With BEEF-vdW, we obtain for a neutral niobium vacancy (site 2 of 2) in Nb2Ta3HfN6 (space group P3m1) (48-atom cell, from the pure elements) (remark: doubtful: it includes the strain energy of another functional's geometry) an E_form of 2.0 eV. With PET-OMat-S (machine-learned potential), we obtain for CuCo3La2As4 (space group P-4m2) a K_0 of 112 GPa. Calculations on AlFeMgO4 (space group Imma) with HSE06 (remark: not the ground state) yield a volume of 10 Å³/atom. With PBEsol, we obtain for Co2Ga2Ge (space group P-3m1) a lowest zone-center optical phonon frequency (negative if imaginary) of 143.3 cm^-1. Calculations on a neutral lead vacancy (next to 1 As and 5 I) in Pb4AsI5 (space group P-1) (30-atom cell) with r2SCAN (remark: doubtful: the moment doesn't fit the electron count, so bands are partly filled on this k-mesh) yield a net magnetic moment of the simulation cell (spin only) of 0.500 μ_B and a maximum site-projected spin moment of 0.198 μ_B. Calculations on a neutral H interstitial in Ti5Ru4Al (space group P4/mmm) (40-atom cell) with r2SCAN+D3(BJ) yield a DOS near E_F (about ±0.4 eV) of 0.469 states/eV per atom. With PBEsol, we obtain for the (110) facet of Ga3Co2V (space group P4/mmm) (3.9 Å film) a γ_surf of 1.8 J/m2. Calculations on a neutral hafnium-on-copper antisite defect in CuRh2Hf (space group P4/mmm) (32-atom cell, from the pure elements) with rMS-RPBEl (remark: doubtful: it includes the strain energy of another functional's geometry) yield an E_form of -1.2 eV.